First-principles data

Task: estimate the r²SCAN result for Si in P6<sub>3</sub>/mmc (hexagonal-diamond structure, in shear on (0001) along [1-100], other stresses relaxed).
Answer: interatomic distance of the Si-Si neighbours stretched most by the load at 17.5% strain in shear 2.411 Å, interatomic distance of the Si-Si neighbours stretched most by the load at 21% strain in shear 2.421 Å, interatomic distance of the Si-Si neighbours stretched most by the load at 24.5% strain in shear 2.428 Å, interatomic distance of the Si-Si neighbours stretched most by the load at 28% strain in shear 2.433 Å, interatomic distance of the Si-Si neighbours stretched most by the load at 31.5% strain in shear 2.438 Å and interatomic distance of the Si-Si neighbours stretched most by the load at 35% strain in shear 2.434 Å